r²SCAN run on intermetallic Hf2NiGa3 in Cm, No. 8 finished: shear modulus G = 76.2 GPa, E-modulus = 194 GPa, transverse contraction ratio = 0.27, D_calc = 10.7 g cm⁻³, hydrostatic bulk modulus = 141 GPa, universal anisotropic index = 0.31
r²SCAN+U+rVV10 run on CrF3·9H2O in R3 finished: shear modulus G = 5.4 GPa, E-modulus = 15.3 GPa, transverse contraction ratio = 0.43, D_calc = 1.69 g cm⁻³, hydrostatic bulk modulus = 33.1 GPa, universal anisotropic index = 2.1
r²SCAN run on intermetallic CaLaPd2In4 in Amm2, No. 38 finished: shear modulus G = 29.6 GPa, E-modulus = 78.1 GPa, transverse contraction ratio = 0.32, D_calc = 7.58 g cm⁻³, hydrostatic bulk modulus = 71.4 GPa, universal anisotropic index = 0.97
r²SCAN run on intermetallic MgHfCoRh in F-43m, No. 216 finished: shear modulus G = 64.8 GPa, E-modulus = 168 GPa, transverse contraction ratio = 0.30, D_calc = 9.89 g cm⁻³, hydrostatic bulk modulus = 138 GPa, universal anisotropic index = 0.16
r²SCAN run on Ti6GaAl in P-6m2 finished: shear modulus G = 61.6 GPa, E-modulus = 157 GPa, transverse contraction ratio = 0.28, D_calc = 4.86 g cm⁻³, hydrostatic bulk modulus = 117 GPa, universal anisotropic index = 0.21
r²SCAN run on VW2Mo in F-43m finished: shear modulus G = 121 GPa, E-modulus = 317 GPa, transverse contraction ratio = 0.31, D_calc = 14.1 g cm⁻³, hydrostatic bulk modulus = 279 GPa, universal anisotropic index = 0.21
r²SCAN run on Ti6C3N2 in C2/m, No. 12 finished: shear modulus G = 171 GPa, E-modulus = 410 GPa, transverse contraction ratio = 0.20, D_calc = 4.92 g cm⁻³, hydrostatic bulk modulus = 228 GPa, universal anisotropic index = 0.00
r²SCAN run on intermetallic Sr3Au2In in P4/mmm, No. 123 finished: shear modulus G = 20.0 GPa, E-modulus = 51.2 GPa, transverse contraction ratio = 0.28, D_calc = 7.25 g cm⁻³, hydrostatic bulk modulus = 39.0 GPa, universal anisotropic index = 0.05
r²SCAN run on intermetallic IrPd2Al4 in Cmmm, No. 65 finished: shear modulus G = 80.6 GPa, E-modulus = 208 GPa, transverse contraction ratio = 0.29, D_calc = 7.99 g cm⁻³, hydrostatic bulk modulus = 164 GPa, universal anisotropic index = 0.20
r²SCAN+rVV10 run on Ba3P2O2S6 in P-3m1 finished: shear modulus G = 14.8 GPa, E-modulus = 39.3 GPa, transverse contraction ratio = 0.33, D_calc = 3.69 g cm⁻³, hydrostatic bulk modulus = 36.3 GPa, universal anisotropic index = 2.3
r²SCAN run on calcium manganese nitride CaMnN2 in Pnma, No. 62 finished: shear modulus G = 53.0 GPa, E-modulus = 134 GPa, transverse contraction ratio = 0.26, D_calc = 4.02 g cm⁻³, hydrostatic bulk modulus = 93.3 GPa, universal anisotropic index = 0.28
r²SCAN run on barium palladium platinum antimonide Ba2Pd6PtSb in C2/m, No. 12 finished: shear modulus G = 31.3 GPa, E-modulus = 82.8 GPa, transverse contraction ratio = 0.32, D_calc = 8.95 g cm⁻³, hydrostatic bulk modulus = 73.9 GPa, universal anisotropic index = 0.41
r²SCAN run on Nd3Ga in Pm-3m finished: shear modulus G = 21.9 GPa, E-modulus = 56.6 GPa, transverse contraction ratio = 0.29, D_calc = 7.32 g cm⁻³, hydrostatic bulk modulus = 45.7 GPa, universal anisotropic index = 0.07
r²SCAN run on strontium tin oxide Sr4Sn3O10 in I4/mmm, No. 139 finished: shear modulus G = 86.9 GPa, E-modulus = 218 GPa, transverse contraction ratio = 0.25, D_calc = 6.06 g cm⁻³, hydrostatic bulk modulus = 147 GPa, universal anisotropic index = 0.07
r²SCAN+rVV10 run on SbOSe in C2, No. 5 finished: shear modulus G = 13.1 GPa, E-modulus = 33.0 GPa, transverse contraction ratio = 0.26, D_calc = 5.66 g cm⁻³, hydrostatic bulk modulus = 19.8 GPa, universal anisotropic index = 2.8
r²SCAN run on lanthanum bismuth oxide La2Bi4O9 in C2, No. 5 finished: shear modulus G = 30.4 GPa, E-modulus = 80.7 GPa, transverse contraction ratio = 0.33, D_calc = 8.25 g cm⁻³, hydrostatic bulk modulus = 75.4 GPa, universal anisotropic index = 0.47